Calculated properties

amorphous SiO2 with 4.1×10¹⁴ OH/cm², reaction O-[C3H9Si]* + Cu(dmap)2 → O-Cu(dmap)* + [C3H9Si]dmap (Cu(dmap)2 = bis(1-dimethylamino-2-propoxo)copper) at a full inhibitor layer of (dimethylamino)trimethylsilane (bound by SiMe3(NMe2) + H* → SiC3H9* + C2H7N; 2.8 per nm²), A = 1.45 nm² per cell by optB88-vdW//r2SCAN+rVV10 (remark: not checked against measurements; an unconfirmed saddle; one patch of a glass that a learned potential made; the slab has a lower form) → transition-state energy relative to the separated reactants 1.42 eV
bare ruthenium(0001), reaction [C4H7O2]* + Ru(tmm)(CO)3 → [C4H7O2]Ru(tmm)(CO)2* + CO (Ru(tmm)(CO)3 = tricarbonyl(trimethylenemethane)ruthenium) at a full inhibitor layer of butanoic acid (bound by nPrCOOH → C4H7O2* + ½ H2; 6.3 per nm²), A = 1.57 nm² per cell by r2SCAN+rVV10 (remark: not checked against measurements; from a constrained structure, not a true saddle) → transition-state energy relative to the separated reactants 5.33 eV, activation energy from the adsorbed state 5.69 eV
hydroxylated monoclinic ZrO2(-111), with 4.5 bridging OH per nm², carrying the product of O-H* + Ru(PhEt)(Et-chd) → O-Ru(PhEt)(Et-chd·H)*, reaction Ru(PhEt)(Et-chd·H)* + H2 → RuH(PhEt)(Et-chd·H)* + H* (with that H on an atom that held the fragment), A = 1.33 nm² per cell by rev-vdW-DF2//r2SCAN+rVV10 (remark: not checked against measurements; a higher saddle may lie on the way; a lower path may exist; an unconfirmed saddle; the reference surface relaxed to a lower form; the surface rearranged as it relaxed) → transition-state energy relative to the separated reactants 0.95 eV
amorphous HfO2 with 6.7×10¹⁴ OH/cm², reaction HfCl4 → HfCl3* + Cl* at a full inhibitor layer of pinacolborane (bound by HBpin + H* → BC6H12O2* + H2; 3.3 per nm²), less one molecule per cell,, A = 1.19 nm² per cell by optB88-vdW//r2SCAN+rVV10 (remark: not checked against measurements; one patch of a glass that a learned potential made; the top may be a constrained point on the way into the layer) → transition-state energy relative to the separated reactants -0.66 eV, inhibitor-induced shift in transition-state energy (inhibited minus uninhibited surface, each at its best site) 1.34 eV